We ran r2SCAN with HSE06 band edges on Nb₃Pb on top of 6H-SiC (0001) (remark: this method failed its lab check) and found that its Schottky barrier to the conduction band is 0.59 eV and its Schottky barrier to the valence band is 2.32 eV.

When La3Sn7 on InAlP2(001) is calculated with r2SCAN with HSE06 band edges (remark: this method failed its lab check), the Schottky barrier to the conduction band is 0.44 eV and the Schottky barrier to the valence band is 1.79 eV.

When Bi in place of Si at the interface of CoSi2(111) on Si(111), type A (1.95×10¹⁴ per cm²) is calculated with HSE06 (remark: an idealized interface; the same calculation in r2SCAN failed its lab check), the electron Schottky barrier height is 0.17 eV and the hole Schottky barrier height is 0.99 eV.

We ran r2SCAN with HSE06 band edges on VPd2 on 4H-SiC(000-1) (remark: this method failed its lab check) and found that its Schottky barrier to the conduction band is 1.29 eV and its Schottky barrier to the valence band is 1.84 eV.

We ran r2SCAN+rVV10 with HSE06 band edges on ZrTe (112̄0)/MoSe₂ (0001) (remark: this method failed a lab check: a barrier's change between two metals on one substrate) and found that its Schottky barrier to the conduction band is 0.37 eV and its Schottky barrier to the valence band is 1.03 eV.

When ZrN (100)/AlO₂H (100) is calculated with r2SCAN+rVV10 with HSE06 band edges (remark: this method failed a lab check: a barrier's change between two metals on one substrate), the Schottky barrier to the conduction band is 1.98 eV and the Schottky barrier to the valence band is 5.87 eV.

We ran r²SCAN on hydrogen on an interstitial interface site of a TiSi(001) film on Si(111) (1.95×10¹⁴/cm²) (remark: an idealized interface; this method failed its lab check) and found that its electron Schottky barrier height is 0.21 eV and its hole Schottky barrier height is 0.56 eV.

We ran r2SCAN+rVV10 with HSE06 band edges on Fm-3m Au(110) on Cmc21 BaMgF4(010) (remark: this method failed a lab check: a barrier's change between two metals on one substrate) and found that its Schottky barrier to the conduction band is 3.69 eV and its Schottky barrier to the valence band is 5.77 eV.

We ran r2SCAN with HSE06 band edges on IrSi on top of InGaP₂ (110) (remark: this method failed a lab check: a barrier's change between two contacts on one III–V crystal; this method failed a lab check: a barrier's change between two nitrides or other such compounds on Si or Ge) and found that its Schottky barrier to the conduction band is 0.84 eV and its Schottky barrier to the valence band is 0.89 eV.

We ran r2SCAN with HSE06 band edges on Ti₃Pd₅ on top of H-terminated diamond (001) (remark: this method failed its lab check) and found that its Schottky barrier to the conduction band is 4.82 eV and its Schottky barrier to the valence band is 0.47 eV.

When the Tm₀.₈Si₀.₂O₁.₃₇N₀.₁₅–4H-SiC interface is calculated with r2SCAN with hybrid band edges (remark: a learned potential made the glass; this method failed a lab check: barrier for electrons; 4f levels left out), the conduction band offset (Tm₀.₈Si₀.₂O₁.₃₇N₀.₁₅ relative to 4H-SiC) is 0.434 eV.

We ran r2SCAN with hybrid band edges on the Al₀.₈Si₀.₂O₀.₃₆N₀.₈₃–GaN interface (remark: a learned potential made the glass; this method failed a lab check: barrier for electrons) and found that its conduction band offset (Al₀.₈Si₀.₂O₀.₃₆N₀.₈₃ relative to GaN) is 1.804 eV.